AlRu3Nb2 in No. 123, neutral ruthenium vacancy (8-fold site), periodic cell with 24 atoms / TM / density of states within about 0.4 eV of the Fermi energy: 0.529 states/eV per atom
stibnite antimony sulfide in No. 62, antimony-site sodium (3-fold site), site fraction 1/16 / r2SCAN+rVV10+SOC (remark: doubtful: it includes the strain energy of another functional's geometry) / substitutional energy: -0.03 eV
NiZn3O4 in No. 65 / MACE-MPA-0 (machine-learned potential) (remark: not the ground state) / volume per atom: 10.0 Å3/atom
NbCu2 in I4/mmm / HSE12s / computed energy gap: 0.00 eV
Cu5Ni6Ta in No. 10, (001) slab, d_slab = 6.1 Å / HSEsol (remark: doubtful) / density of states within about 0.2 eV of the Fermi energy: 0.384 states/eV per atom
Fe5Ge3 in No. 193 / DFT (r2SCAN) / a: 7.056 Å / c: 4.788 Å
CuNaS in No. 194, neutral oxygen in an interstitial position, 24-atom supercell, referenced to the pure elements / MACE-MPA-0 (machine-learned potential) / formation enthalpy: -0.79 eV
Pd3In in Pm-3m, W substituting for In, 1 in 8 / DFT-PBEsol / density of states within about 0.4 eV of the Fermi energy: 0.605 states/eV per atom
Cu4Ni2Ca in No. 139, nickel-site aluminum, site fraction 1/8 / WC / density of states within about 0.4 eV of the Fermi energy: 0.550 states/eV per atom
WTi4C4N in No. 166, neutral tungsten vacancy, periodic cell with 40 atoms / DFT (r2SCAN) / density of states within about 0.4 eV of the Fermi energy: 0.253 states/eV per atom
Ga3Co5 in No. 65, neutral gallium vacancy (14-fold site), 32-atom supercell, Co-rich conditions / DFT-PBEsol / formation enthalpy: 1.98 eV
Tl2PdBr2Cl4 in No. 139, (101) slab, d_slab = 11.3 Å / hybrid DFT (HSE06) / E_vac − E_VBM: 7.48 eV
CoY2Si2 in No. 12, (010) slab, d_slab = 8.2 Å / DFT (r2SCAN) / E_surf: 1.78 J m⁻²
SrPtSb in P-6m2, (11-20) surface, 11.3 Å film / DFT-PBEsol / computed energy gap: 0.00 eV
Pd3Rh4PtAg4 in Cm / DFT (r2SCAN) / average distance between Pt and its 12 nearest neighbours: 2.769 Å / average distance between Pd and its 12 nearest neighbours: 2.768 Å
AlCu12PtCo2 in No. 12, neutral platinum-on-cobalt antisite, periodic cell with 32 atoms / DFT-PBEsol / avg. 1NN radial relaxation around the defect (+ outward, − inward): 0.049 Å / largest host-atom relaxation distance: 0.062 Å
Cu2AgAu4 in No. 55, gold-site lithium (12-fold site), site fraction 1/16 / vdW-DF-cx (remark: doubtful: it includes the strain energy of another functional's geometry) / substitutional energy: -0.84 eV
ThCs2H2S4 in No. 2, sulfur-site bromine (next to 2 Th), site fraction 1/16 / MS1 / maximum spin magnetic moment on a single atom: 0.204 μ_B
Ni2Co2Ru3 in No. 8 / hybrid DFT (HSE06) / magnetization M: 1.30 μB/atom
BaSrRh6Zn4 in P6/mmm / BEEF-vdW / formation energy per atom: -0.36 eV/atom
Nb2Ti2C3N in No. 166 / hybrid DFT (HSE06) / density of states within about 0.4 eV of the Fermi energy: 0.273 states/eV per atom
In3HfSc2 in No. 123, (110) slab, d_slab = 4.5 Å / DFT (r2SCAN) / work function φ: 3.73 eV
Sc2ZrN2 in R-3m, (11-20) surface, 11.2 Å film / r2SCAN+SOC (remark: doubtful: it includes the strain energy of another functional's geometry) / E_surf: 2.17 J m⁻²
In4IrSc5 in No. 123, (110) slab, d_slab = 4.5 Å / DFT (r2SCAN) / computed energy gap: 0.00 eV
CsNa2As in Pmmn, neutral As vacancy, 32-atom cell / DFT-PBEsol (remark: doubtful: the moment doesn't fit the electron count, so bands are partly filled on this k-mesh) / total magnetic moment per cell: 0.747 μ_B / maximum spin magnetic moment on a single atom: 0.027 μ_B
Sb2AsS2 in C2/m, Mo substituting for Sb (3-fold site), 1 in 12 / hybrid DFT (HSE06) / computed largest gap near EF: 0.587 eV / computed E_gap (HOMO-LUMO): 0.587 eV / total magnetic moment per cell: 3 μ_B / maximum spin magnetic moment on a single atom: 2.441 μ_B
ordered In0.8Ga0.2P in No. 82 / PET-MAD-S 1.6+D3(BJ) (machine-learned potential) (remark: without LO-TO splitting) / top zone-centre optical mode: 354 cm^-1
Ba4Au3 in R-3m, (10-11) surface, 9.4 Å film / r2SCAN+rVV10 / density of states within about 0.2 eV of the Fermi energy: 0.933 states/eV per atom
Al2Ga3P4Sb in No. 8 / PET-MAD-S 1.6 (machine-learned potential) / volume per atom: 21.9 Å3/atom
Zn4O3S in No. 121, sulfur-site arsenic, site fraction 1/4 / DFT (r2SCAN) / a: 4.784 Å / c: 9.522 Å / mean distance between the dopant and its 4 nearest neighbours: 2.348 Å / change in cell volume per atom: 1.091 %
Bi3SbGe2O10 in No. 1 / DFT (r2SCAN) / average distance between Sb and its 6 nearest neighbours: 2.372 Å
IrCuAl2 in Cmme, Pb substituting for Ir, 1 in 8 / DFT (LDA) / density of states within about 0.4 eV of the Fermi energy: 0.279 states/eV per atom